DFT-r2SCAN run on WTiN (tungsten titanium nitride) [P2/m] finished: DOS within ~0.2 eV of E_F = 0.541 states/eV per atom, orientationally averaged unscreened plasma frequency = 3.880 eV, directionally averaged resistivity–mean free path product = 12.73 10⁻¹⁶ Ω m²
DFT-HSE06 run on Mg3Au2In [P4/mmm] finished: DOS within ~0.2 eV of E_F = 0.269 states/eV per atom